Simulation summary

Formula & Symmetry & System & Theory & Remark & Effective mass of electrons [m₀] \\
\hline
TaBiBa2O6 & C2/m & - & HSE06 & - & 0.49 \\
TiZrHf2O8 & C2/m & - & PBEsol & doubtful & 1.05 \\
NbAg3Se2Te2 & Fmm2 & - & r2SCAN+rVV10+SOC & - & 0.60 \\
Li4CdN2 & C2/m & +2.4% biaxial strain in the (0001) plane & r2SCAN+D4 & - & 0.62 \\
C10H12O8 & P-1 & at 4.5 GPa & rVV10 & doubtful & 3.66 \\
KH2PO3S & Cm & +3% biaxial strain in the (001) plane & vdW-DF & - & 0.46 \\
C10H12N2 & P2_1/c & at 2 GPa & r2SCAN+rVV10 & - & 1.16 \\
Ga2Mg3O6 & R3m & on the lattice of Mg3In2O6 & r2SCAN & - & 0.28 \\
CdSb4Te7 & P-3m1 & - & HLE16 & - & 0.14 \\
CsCl-type barium sulfide & - & at 3 GPa & PBEsol & - & 0.32 \\
strontium stannate & Imma & -2% biaxial strain in the (100) plane & mBJ & - & 0.38 \\
AlCuMg2S4 & I-42m & on the lattice of Mg2CuAlSe4 & HSE06 & - & 0.24 \\